trigonal titanium tantalum aluminum carbide (Ti3TaAl2C2) (P3m1, trigonal) was studied in r²SCAN, where its near-Fermi-level density of states (DOS, window half-width ≈ 0.2 eV) equals 0.340 states/eV per atom.

Within PBEsol, tetragonal U-Pd-Al compound UPd5Al2 (I4/mmm, tetragonal) is found to have a near-Fermi-level density of states (DOS, window half-width ≈ 0.4 eV) of 0.991 states/eV per atom, a spin polarisation near the Fermi level of 74.77 % and a largest local spin magnetic moment μ_spin of 1.914 μB.

BaAu2Bi4 (P42/mnm) was studied in PBEsol, where its formation energy from the elements equals -0.3 eV atom⁻¹.

Within PBEsol, a neutral Ge vacancy (next to 4 Ge) in Ge4Si (I41/amd) (50-atom cell, Si-rich) (remark: doubtful) is found to have a defect formation enthalpy ΔH_f of 2.5 eV.